formula & space group & method & calculated absorption onset energy minus bandgap [eV] & direct absorption onset at α = 10 μm⁻¹ [eV] & absorption coefficient at 589 nm from direct transitions [per μm] & maximum theoretical PV efficiency for a 0.5-micrometer-thick absorber (direct absorption only) [%] \\
\hline
triclinic Mn2P3O11 & P-1 & r²SCAN+U shifted to the HSE06 gap & 0.09 & 2.51 & 6.8 & 23.3 \\